Calculated properties

When ullmannite-type IrSbSe is calculated with r²SCAN + SOC, the intrinsic σ/τ at 900 K is 0.0043 ×10¹⁸ per Ω m s.

We ran HSE06 on Nd1 O1 Sb1 Zn1 (space group P4/nmm) and found that its undoped electrical conductivity over relaxation time along the a axis at 600 K is 0.0058 ×10¹⁸ per Ω m s, its undoped electrical conductivity over relaxation time along the a axis at 900 K is 0.14 ×10¹⁸ per Ω m s, its undoped electrical conductivity over relaxation time along the c axis at 600 K is 0.00043 ×10¹⁸ per Ω m s and its undoped electrical conductivity over relaxation time along the c axis at 900 K is 0.0090 ×10¹⁸ per Ω m s.

When Ba2 Bi2 S5 (space group C2/m) is calculated with HSE06 + SOC, the ratio of electrical conductivity to relaxation time along the highest-conductivity axis at 600 K without doping is 5.6e-05 ×10¹⁸ per Ω m s, the ratio of electrical conductivity to relaxation time along the highest-conductivity axis at 900 K without doping is 0.0072 ×10¹⁸ per Ω m s, the undoped σ/τ along the second-best conducting axis at 600 K is 5.4e-05 ×10¹⁸ per Ω m s, the undoped σ/τ along the second-best conducting axis at 900 K is 0.0060 ×10¹⁸ per Ω m s, the undoped electrical conductivity normalised by relaxation time τ (third principal axis, 600 K) is 8.4e-06 ×10¹⁸ per Ω m s and the undoped electrical conductivity normalised by relaxation time τ (third principal axis, 900 K) is 0.0012 ×10¹⁸ per Ω m s.

When As5 Ba8 F1 (space group I-4) is calculated with r²SCAN + SOC (remark: The undoped crystal's own electrons and holes change the coefficient by 10 μV/K or more up to 10¹⁸ per cm³ at 900 K, and the second set's often at heavier doping and lower temperature too. Those values hang on the gap, and on giving electrons and holes the same relaxation time. r2SCAN usually makes a gap too narrow. HSE06 gives these bands a gap of 1.40 eV), the undoped electrical conductivity over relaxation time along the a axis at 600 K is 6.2e-05 ×10¹⁸ per Ω m s, the undoped electrical conductivity over relaxation time along the a axis at 900 K is 0.0043 ×10¹⁸ per Ω m s, the undoped electrical conductivity over relaxation time along the c axis at 600 K is 0.00013 ×10¹⁸ per Ω m s and the undoped electrical conductivity over relaxation time along the c axis at 900 K is 0.0091 ×10¹⁸ per Ω m s.

When Cu1 O1 P1 Th1 (space group P4/nmm) is calculated with r²SCAN + SOC (remark: The undoped crystal's own electrons and holes change the coefficient by 10 μV/K or more up to 10²⁰ per cm³ at 300 K, up to 10²⁰ at 600 K and up to 10²⁰ at 900 K, and the second set's often at heavier doping and lower temperature too. Those values hang on the overlap, and on giving electrons and holes the same relaxation time. r2SCAN can close a real gap), the intrinsic σ/τ at 300 K is 8.0 ×10¹⁸ per Ω m s, the intrinsic σ/τ at 600 K is 11 ×10¹⁸ per Ω m s and the intrinsic σ/τ at 900 K is 14 ×10¹⁸ per Ω m s.

We ran r²SCAN + SOC on Ag1 In5 Te8 (space group P-42m) (remark: The undoped crystal's own electrons and holes change the coefficient by 10 μV/K or more up to 10¹⁸ per cm³ at 600 K and up to 10¹⁹ at 900 K, and the second set's often at heavier doping and lower temperature too. Those values, of which some even have their sign reversed, hang on the gap, and on giving electrons and holes the same relaxation time. r2SCAN usually makes a gap too narrow. HSE06 gives these bands a gap of 0.90 eV) and found that its intrinsic σ/τ at 300 K is 9.1e-06 ×10¹⁸ per Ω m s, its intrinsic σ/τ at 600 K is 0.011 ×10¹⁸ per Ω m s and its intrinsic σ/τ at 900 K is 0.16 ×10¹⁸ per Ω m s.

We ran HSE06 + SOC on In1 La1 Te2 (space group Amm2) and found that its undoped electrical conductivity over relaxation time along the c axis at 300 K is 0.00011 ×10¹⁸ per Ω m s, its undoped electrical conductivity over relaxation time along the c axis at 600 K is 0.016 ×10¹⁸ per Ω m s and its undoped electrical conductivity over relaxation time along the c axis at 900 K is 0.12 ×10¹⁸ per Ω m s.

We ran r²SCAN + SOC on Bi1 P5 (space group P2₁/m) (remark: The undoped crystal's own electrons and holes change the coefficient by 10 μV/K or more up to 10²⁰ per cm³ at 300 K, up to 10²⁰ at 600 K and up to 10²⁰ at 900 K, and the second set's often at heavier doping and lower temperature too. Those values, of which some even have their sign reversed, hang on the overlap, and on giving electrons and holes the same relaxation time. r2SCAN can close a real gap. HSE06 gives these bands no gap) and found that its undoped electrical conductivity normalised by relaxation time τ (third principal axis, 300 K) is 3.4 ×10¹⁸ per Ω m s, its undoped electrical conductivity normalised by relaxation time τ (third principal axis, 600 K) is 4.7 ×10¹⁸ per Ω m s and its undoped electrical conductivity normalised by relaxation time τ (third principal axis, 900 K) is 6.1 ×10¹⁸ per Ω m s.

When Ag2 Bi1 La1 S4 (space group P2/m) is calculated with r²SCAN + SOC (remark: The undoped crystal's own electrons and holes change the coefficient by 10 μV/K or more up to 10¹⁹ per cm³ at 900 K, and the second set's often at heavier doping and lower temperature too. Those values hang on the gap, and on giving electrons and holes the same relaxation time. r2SCAN usually makes a gap too narrow. HSE06 gives these bands a gap of 1.05 eV), the intrinsic σ/τ at 600 K is 0.0061 ×10¹⁸ per Ω m s and the intrinsic σ/τ at 900 K is 0.14 ×10¹⁸ per Ω m s.

When As4 Be1 Cd1 Si2 (space group I-4) is calculated with HSE06 + SOC, the intrinsic σ/τ at 900 K is 0.00026 ×10¹⁸ per Ω m s.

When As1 In4 P3 (space group Amm2) is calculated with r²SCAN + SOC (remark: The undoped crystal's own electrons and holes change the coefficient by 10 μV/K or more up to 10¹⁸ per cm³ at 900 K, and the second set's often at heavier doping and lower temperature too. Those values hang on the gap, and on giving electrons and holes the same relaxation time. r2SCAN usually makes a gap too narrow. HSE06 gives these bands a gap of 1.06 eV), the intrinsic σ/τ at 600 K is 0.0022 ×10¹⁸ per Ω m s and the intrinsic σ/τ at 900 K is 0.048 ×10¹⁸ per Ω m s.

We ran r²SCAN + SOC on Cu2 Ge1 O3 (space group Cc) (remark: The undoped crystal's own electrons and holes change the coefficient by 10 μV/K or more up to 10¹⁸ per cm³ at 300 K, up to 10²⁰ at 600 K and up to 10²¹ at 900 K, and the second set's often at heavier doping and lower temperature too. Those values, of which some even have their sign reversed, hang on the gap, and on giving electrons and holes the same relaxation time. r2SCAN usually makes a gap too narrow. HSE06 gives these bands a gap of 1.53 eV) and found that its intrinsic σ/τ at 300 K is 0.0087 ×10¹⁸ per Ω m s, its intrinsic σ/τ at 600 K is 0.48 ×10¹⁸ per Ω m s and its intrinsic σ/τ at 900 K is 2.3 ×10¹⁸ per Ω m s.